crystal & symmetry & experiment & theory & remark & energy of formation [eV per atom] \\
\hline
hexagonal Ti$_{2}$PSn & No. 194 & - & DFT-PBE & doubtful: it includes the strain energy of another functional's geometry & -0.79 \\
monoclinic CoZrNi$_{2}$Si$_{4}$ & No. 6 & - & DFT-r2SCAN & doubtful: it includes the strain energy of another functional's geometry & -0.41 \\
cubic GeHfO$_{3}$ & No. 221 & - & DFT-PBEsol & - & -2.21 \\
hexagonal ordered MoS$_{0.5}$Se$_{1.5}$ & No. 187 & - & PBE+D3(BJ) & - & -0.76 \\
rhombohedral NbSiGeC & No. 160 & - & WC & - & 0.31 \\
monoclinic SrSO$_{3}$ (strontium sulphite) & No. 11 & SrSO3 (phase not stated): formation enthalpy -1177 kJ/mol (298 K) & SevenNet-0 (machine-learned potential) & - & -2.21 \\
orthorhombic CaMgCo$_{2}$Al$_{8}$ & No. 65 & - & WC & doubtful: it includes the strain energy of another functional's geometry & -0.31 \\
rhombohedral Na$_{2}$Li$_{2}$OSe & No. 160 & - & DFT-PBEsol & - & -1.16 \\
Ba2SrV2O8 & R3m & - & PBE+U & - & -3.03 \\
cubic Ti$_{4}$Co$_{7}$Ge$_{6}$ & No. 229 & - & DFT-PBEsol & - & -0.59 \\
cubic K$_{2}$MoCl$_{6}$ (potassium hexachloromolybdate(IV)) & No. 225 & formation enthalpy -1475 kJ/mol (single crystal, 298 K) & SevenNet-l3i5 (machine-learned potential) & - & -1.45 \\
monoclinic Ga$_{5}$AlN$_{3}$Sb$_{3}$ & No. 6 & - & PET-OMAD-S (machine-learned potential) & - & -0.11 \\
tetragonal ScNbO$_{4}$ (scandium orthoniobate) & No. 115 & - & WC & doubtful: it includes the strain energy of another functional's geometry & -3.15 \\
hexagonal LiCu$_{2}$ & No. 191 & - & PET-OMat-S (machine-learned potential) & - & 0.01 \\
Bi3SbO7 & P-1 & - & DFT-PBE & - & -1.34 \\
tetragonal copper tetraiodomercurate & - & - & DFT-r2SCAN & - & -0.42 \\
rhombohedral SrHfH$_{6}$ & No. 166 & - & PET-OMat-S (machine-learned potential) & - & -0.25 \\
cubic Mo$_{2}$AgTe$_{4}$ & No. 227 & - & PET-OMat-S (machine-learned potential) & - & 0.07 \\
orthorhombic NbWO$_{4}$ & No. 65 & - & revTPSS & doubtful: it includes the strain energy of another functional's geometry & -2.02 \\
rhombohedral Mg$_{2}$CaHgO$_{4}$ & No. 160 & - & DFT-r2SCAN & doubtful: it includes the strain energy of another functional's geometry & -2.25 \\
Hf5NbN6 & C2/m & - & DFT (LDA) & doubtful: it includes the strain energy of another functional's geometry & -2.29 \\
cubic Ge$_{3}$N$_{4}$ (trigermanium tetranitride) & No. 220 & Ge3N4 (phase not stated): formation enthalpy -65.3 kJ/mol (298 K) & DFT-PBEsol & - & -0.14 \\
Li2SiO3 & Cmc21 & formation enthalpy -2.8493 eV/atom (single crystal, 298.15 K) & DFT-PBEsol & - & -2.62 \\
tetragonal ordered Zn$_{2}$Ge$_{0.5}$Si$_{0.5}$O$_{4}$ & No. 82 & - & DFT (LDA) & - & -2.08 \\